Computed values

Task: estimate the r2SCAN+D3(BJ) result for Al3GaS4I4 [Cm].
Answer: density ρ 3.671 g cm⁻³, mean NN distance 2.348 angstrom, a-axis length 10.28 angstrom, lattice parameter b 7.633 angstrom, unit cell dimension c 9.067 angstrom and conventional-cell β 90.22 °

Task: estimate the r2SCAN result for AsC$_{4}$SbSn$_{2}$Zr$_{8}$ [Imm2, no. 44].
Answer: density ρ 7.102 g cm⁻³, mean NN distance 2.490 angstrom, a-axis length 3.428 angstrom, lattice parameter b 27.83 angstrom, unit cell dimension c 5.940 angstrom and average distance between Sb and its 12 nearest neighbours 3.163 angstrom

Task: estimate the HSE06 result for Ba$_{4}$BiLi$_{4}$Sb$_{3}$ [I4mm, no. 107].
Answer: density ρ 5.091 g cm⁻³, mean NN distance 3.107 angstrom, a-axis length 7.021 angstrom, unit cell dimension c 15.24 angstrom, average distance between Bi and its 4 nearest neighbours 2.983 angstrom and average distance between Sb and its 4 nearest neighbours 2.938 angstrom

Task: estimate the HSE06 result for SSe$_{2}$TeZn$_{4}$ [Pm, no. 6].
Answer: density ρ 5.068 g cm⁻³, mean NN distance 2.440 angstrom, average distance between Te and its 4 nearest neighbours 2.593 angstrom and average distance between S and its 4 nearest neighbours 2.404 angstrom

Task: estimate the r2SCAN result for Al$_{2}$Co$_{3}$Nb$_{4}$Ru [C2, no. 5].
Answer: density ρ 7.898 g cm⁻³, mean NN distance 2.416 angstrom, a-axis length 8.304 angstrom, lattice parameter b 5.107 angstrom, unit cell dimension c 7.969 angstrom and conventional-cell β 118.9 °

Task: estimate the r2SCAN+D3(BJ) result for Nb$_{2}$PdSe$_{6}$ [C2/m, no. 12].
Answer: density ρ 6.417 g cm⁻³, mean NN distance 2.526 angstrom, a-axis length 12.53 angstrom, lattice parameter b 3.381 angstrom, unit cell dimension c 10.44 angstrom and conventional-cell β 116.3 °

Task: estimate the PBEsol result for IrLa$_{4}$Lu$_{2}$Te$_{2}$ [Amm2, no. 38].
Answer: density ρ 9.046 g cm⁻³, mean NN distance 3.075 angstrom, a-axis length 3.891 angstrom, lattice parameter b 14.91 angstrom, unit cell dimension c 8.559 angstrom and average distance between La and its 2 nearest neighbours 2.988 angstrom

Q: What does r2SCAN give for Au2CuGa2 [Fmm2]?
A: The density ρ is 12.37 g cm⁻³, the mean NN distance is 2.532 angstrom and the average distance between Au and its 10 nearest neighbours is 2.798 angstrom.